DFT results

* amorphous InGaZnO₄, Ga atom (bonded to 4 O; 3.97 Å from the defect) at interstitial H (charge +1; as a hydroxyl; nearest metals Zn at 2.5 Å, Ga at 2.5 Å, In at 2.6 Å, Zn at 2.6 Å and In at 2.9 Å): r2SCAN (remark: such values missed their lab check; a learned potential made the glass; includes a lasting rearrangement of the glass) ⁷¹Ga C_Q -18.6 MHz, electric field gradient asymmetry parameter 0.52